Calculated properties

## the reaction Al(C2H5)3* + CuCl* → Al(C2H5)3Cl* + Cu* on Al-terminated θ-CuAl2(001)
rev-vdW-DF2 results
remark: further bonds break past the saddle
breaking Cu-Cl bond distance at the TS: 3.48 angstrom
Al-Cl separation at the saddle point for the nascent bond: 3.98 angstrom
magnitude of the TS imaginary frequency with the slab atoms held fixed: 25 cm^-1
net QTAIM charge on the adsorbate in the transition state: -2.15 e
zero-point energy contribution to the forward activation barrier: 0.02 eV

## CuCl* → Cu* + Cl* on Cu(111)
rev-vdW-DF2 results
remark: it probably has a faster way to split
breaking Cu-Cl bond distance at the TS: 3.08 angstrom
magnitude of the TS imaginary frequency with the slab atoms held fixed: 47 cm^-1
net QTAIM charge on the adsorbate in the transition state: -0.44 e
zero-point energy contribution to the forward activation barrier: -0.01 eV